Simulation summary

low-cristobalite SiO2(101) (single-silanol coverage: 4.9 nm⁻²), band of the C-H stretch of CH2 bonded to C and N (the higher in wavenumber of 2 such; one mode per cell) at the reacting site after the step O-H* + SiMe3(NEt2) → O-SiMe2(NEt2)* + CH4, cell area 1.6 nm² | rev-vdW-DF2 (remark: the product may have lower forms) | average interatomic distance in the bonds that stretch: 1.103 Å